DFT results

According to PBE, orthorhombic MgSiN₂ (100) (space group Pna2₁) (7.9 Å thick film) has an electron affinity χ of 2.4 eV.
At the PBE level, the (11-20) surface of In2GaAl2P5 (space group R3m) (4.0 Å film) shows an electron affinity χ of 3.6 eV.
At the r2SCAN+D3(BJ) level, a freestanding sheet of 2H-SnS₂ (4-layer-thick film) shows an electron affinity χ of 5.2 eV. Experimentally, SnS2 (P-3m1) has an electron affinity of 4.24 eV.
According to HSE06@PBE, a freestanding sheet of Al2 Se1 Te1 (space group R3m) (2-layer-thick film) (remark: doubtful) has an electron affinity χ of 3.8 eV.
According to HSEsol, the (111) surface of ceria (CeO₂) (space group Fm3̄m) (6.3 Å thick film) has an electron affinity χ of 3.8 eV. As measured, CeO2 (Fm-3m) has an electron affinity of 4 eV (from conduction band minimum versus vacuum).
At the revPBE level, a freestanding sheet of Pt1 S2 Se2 Sn1 shows an electron affinity χ of 4.5 eV.
According to PBE+D3(BJ), a freestanding sheet of Cd1 Cl2 (space group R3̄m) (3-layer-thick film) has an electron affinity χ of 4.3 eV.
According to r2SCAN+D4, the (100) surface of cotunnite-type CaH2 (space group Pnma) (8.9 Å film) has an electron affinity χ of 2.1 eV.